formula & space group & theory & remark & result \\
\hline
Ir(100)/TaIr$_{3}$(100) junction, fit 3 & - & r²SCAN+rVV10 & - & work of separation 8.08 J/m²; shortest distance across 2.73 Å; contact potential 0.600 eV \\
Ti6AlSn & P21/m & r2SCAN & - & shear modulus 51 GPa; Young's modulus 131 GPa \\
I4/mcm Co2B(211) on R-3m KLaO2(10-14) & - & r²SCAN+rVV10 & - & shortest distance across 1.39 Å; interface dipole 3.47 eV \\
TaBO$_{4}$(110)/Ba$_{2}$ZrO$_{4}$(001) junction & - & r²SCAN+rVV10 & - & work of separation 0.396 J/m²; shortest distance across 2.89 Å; interface dipole 0.784 eV \\
LaSe(100)/BaO$_{2}$(110) junction, fit 2 & - & r²SCAN+rVV10 & this method failed a lab check: work of separation & work of separation 3.48 J/m² \\
Zn$_{3}$P$_{2}$(100)/DyNiSb(110) stack & - & r²SCAN+rVV10 with HSE06 band edges & 4f levels left out & valence offset (film less substrate) -0.273 eV; conduction offset (film less substrate) 0.466 eV \\
Co$_{2}$AlSi$_{2}$(11$\bar{2}$0)/InGaO$_{3}$(10$\bar{1}$2) junction, fit 3 & - & r²SCAN+rVV10 & this method failed a lab check: work of separation & work of separation 2.07 J/m² \\
I-42m Cu2CdSnS4(001) on F-43m ZnS(100) & - & r²SCAN+rVV10 with HSE06 band edges & - & valence offset (film less substrate) 0.0807 eV; conduction offset (film less substrate) -2.25 eV \\
LaMg$_{2}$(111)/TmIn$_{3}$(111) junction & - & r²SCAN+rVV10 & - & work of separation 1.84 J/m²; shortest distance across 3.10 Å; contact potential -0.979 eV \\
In$_{2}$S$_{3}$(001)/AlP(100) junction & - & r²SCAN+rVV10 & - & work of separation 1.96 J/m²; shortest distance across 2.23 Å; interface dipole 0.789 eV \\
SiSe$_{2}$(010)/Sr$_{3}$Sn$_{2}$O$_{7}$(100) junction, fit 2 & - & r²SCAN+rVV10 & - & work of separation 0.299 J/m²; shortest distance across 3.09 Å; interface dipole 0.417 eV \\
F-43m ZnS(110) on R-3m KTbS2(10-11) & - & r²SCAN+rVV10 with HSE06 band edges & 4f levels left out & valence offset (film less substrate) -0.181 eV; conduction offset (film less substrate) 0.0826 eV \\
tetragonal HfO$_{2}$(001)/BaGeF$_{6}$(10$\bar{1}$0) stack & - & r²SCAN+rVV10 with HSE06 band edges & - & valence offset (film less substrate) 2.84 eV; conduction offset (film less substrate) 0.586 eV \\
GaSe(0001) (P6$_{3}$/mmc)/CdF$_{2}$(111) stack & - & r²SCAN+rVV10 with HSE06 band edges & - & valence offset (film less substrate) 3.29 eV; conduction offset (film less substrate) -0.140 eV \\
CuBS$_{2}$(110)/Na$_{2}$HgO$_{2}$(001) stack, fit 2 & - & r²SCAN+rVV10 with HSE06 band edges & - & valence offset (film less substrate) -1.00 eV; conduction offset (film less substrate) -1.06 eV \\
KPrTe$_{2}$(0001)/GaAs(111)A junction, fit 3 & - & r²SCAN+rVV10 & - & work of separation 0.253 J/m²; shortest distance across 3.19 Å; interface dipole -1.24 eV \\
Al(100)/TiH$_{2}$(101) junction, fit 2 & - & r²SCAN+rVV10 & - & work of separation 1.90 J/m²; shortest distance across 1.90 Å; contact potential 0.144 eV \\
a-HfSiO$_{4}$/Ir$_{3}$Co interface & - & r²SCAN with HSE06 band edges & a learned potential made the glass; doubtful & hole barrier 3.65 eV \\
YB$_{6}$(111)/Na$_{3}$P(10$\bar{1}$0) junction & - & r²SCAN+rVV10 & - & shortest distance across 2.03 Å; interface dipole 2.48 eV \\
NiAl(110)/TaN(10$\bar{1}$0) (P$\bar{6}$2m) junction, fit 2 & - & r²SCAN+rVV10 & - & shortest distance across 1.93 Å \\
CoGaGe2 & Cmcm & r2SCAN & - & density 7.65 g/cm³; energy above competing phases 167 meV/atom; cohesive energy 3.77 eV/atom; states at Fermi level 0.32 per eV per atom \\
Cr$_{3}$Si on AlGaAs$_{2}$(110) & - & r2SCAN & - & interface energy 2.13 J/m² \\
Ba$_{2}$SnO$_{4}$(001)/Ge$_{2}$As$_{2}$Te$_{5}$(0001) stack & - & r²SCAN+rVV10 with HSE06 band edges & - & valence offset (film less substrate) -0.856 eV; conduction offset (film less substrate) 3.11 eV \\
YSc$_{3}$O$_{6}$ & P2$_{1}$/m, monoclinic & r2SCAN & - & net magnetic moment 0.00 μB/atom \\
Pd$_{2}$Si(10$\bar{1}$0)/Rb$_{2}$PtS$_{2}$(011) Schottky contact & - & r²SCAN+rVV10 with HSE06 band edges & this method failed a lab check: a barrier's change between two metals on one substrate & electron barrier 0.887 eV; hole barrier 1.52 eV \\
NbN on Si(001) & - & r²SCAN with HSE06 band edges & this method failed a lab check: a barrier's change between two nitrides or other such compounds on Si or Ge & electron barrier 0.803 eV; hole barrier 0.316 eV \\
Au(111)/KAgO(101) junction & - & r²SCAN+rVV10 & - & shortest distance across 2.32 Å; interface dipole 3.04 eV \\
Li$_{2}$SiS$_{3}$ & Cmc2$_{1}$, orthorhombic & r2SCAN & - & work of adhesion to Ag(001) by r2SCAN 0.25 J/m²; energy of the interface with Ag(001) by r2SCAN 1.03 J/m²; wetting ratio with Ag(001) by r2SCAN 0.13 \\
P212121 KAs(010) on P63/mmc WSe2(0001) & - & r²SCAN+rVV10 & - & work of separation 0.226 J/m²; shortest distance across 3.27 Å; interface dipole -1.60 eV \\
ZrCl$_{2}$(0001)/Si(111) stack & - & r²SCAN+rVV10 with HSE06 band edges & - & valence offset (film less substrate) 0.346 eV; conduction offset (film less substrate) 0.598 eV \\
Im-3m Li(110) on C2/c Ta6S(100) & - & r²SCAN+rVV10 & - & work of separation 1.91 J/m²; shortest distance across 2.30 Å; contact potential -0.665 eV \\
F-43m GaAs(110) on Fm-3m Ba2MgWO6(100), fit 3 & - & r²SCAN+rVV10 & - & work of separation 0.731 J/m²; shortest distance across 1.84 Å; interface dipole 2.50 eV \\